Calculated properties

Within PBEsol, the band of the O-H stretch of hydrogen-bonded OH bonded to Si (the higher in wavenumber of 2 such; one mode per cell) at the reacting site before the step O-H* + O-MoCl4* → (O)2MoCl3* + HCl (earlier: MoCl5 binds at O-H and loses Cl as HCl) on a-SiO₂ surface at a coverage of 4.1 OH/nm² (cell covering 1.5 square nanometres) (remark: such values missed their lab check in r2SCAN+rVV10; one small patch, and a learned potential made the glass) is found to have a vibrational frequency in the harmonic approximation of 3513 cm-1.
The P-S pair (P_{Ge}–S_{Ge}) in diamond-cubic germanium (at the measured lattice, charge +1, C3v symmetry, local vibrational mode: the highest of 2, 2-fold degenerate) was studied in HSE06, where its harmonic frequency calculated in the 64-atom host supercell with one k-point equals 361 cm-1.
The band of the C-C stretch of CH3 bonded to C (mixed with the rock of CH3 bonded to C; the highest in wavenumber of 4 such; 2 modes per cell) at the reacting site after the step SiH3(NiPr2) → SiH3* + NiPr2* on clean Ru(0001) (cell covering 1.0 square nanometres) was studied in rev-vdW-DF2 (remark: such values missed their lab check in r2SCAN+rVV10; the product may have lower forms), where its intensity-weighted ⟨ν̃_harm⟩ equals 1081 cm-1.
A loss peak (mostly the O-H stretch of OH bonded to two Al; the higher in wavenumber of 2 such) in the infrared difference spectrum (after less before, reacting groups only, field normal to the surface, 20 cm-1 line width) of the step O-H* + SiPh(OMe)3 → O-SiPh(OMe)2* + MeOH on hydroxylated α-Al2O3(0001), with 15.3 bridging OH per nm² (1.4 nm² cell) was studied in r2SCAN+rVV10 (remark: such values missed their lab check in r2SCAN+rVV10; the product may have lower forms), where its vibrational frequency in the harmonic approximation equals 3865 cm-1.